Calculated properties

HSE06 predicts that an O vacancy with added N near the interface of SiO2 on Si0.75Ge0.25(001) strained to Si (0.3 Å into the Si0.75Ge0.25 from interface 1) (remark: one site in one model; not checked against measurements) has a passivation energy ΔE_pass w.r.t. molecular N2 at E_F − E_VBM = E_g/2 in Si0.75Ge0.25 (< 0 if exothermic) of -1.08 eV and a ΔE_pass for NH3 → 3/2 H2 passivation (exothermic < 0), E_F at midgap of Si0.75Ge0.25 of 0.03 eV.

r²SCAN predicts that O-deficient site (V_O) with added N close to the a-Al2O3/a-InGaZnO4 interface (0.7 Å into the amorphous InGaZnO4 from interface 2) (remark: one site in one model; a lower structure may be missing; the passivant doesn't stay bonded at the defect; includes a wider rearrangement of the stack; an unsure charge correction; its depth differs with its charge; not checked against measurements) has a DFT reaction energy of passivation against N2 molecules, E_F at mid-gap in amorphous InGaZnO4 (negative values exothermic) of 1.86 eV.

HSE06+D3(BJ) gives a near-interface V_O–N complex for a-Al2O3 on SnO(001) (2.7 Å into the SnO from interface 1) (remark: one site in one model; includes a wider rearrangement of the stack; a lower state of another sort isn't counted; not checked against measurements) a passivation energy ΔE_pass w.r.t. molecular N2 at E_F − E_VBM = E_g/2 in SnO (< 0 if exothermic) of 0.99 eV and a ΔE_pass for NH3 → 3/2 H2 passivation (exothermic < 0), E_F at midgap of SnO of 2.11 eV.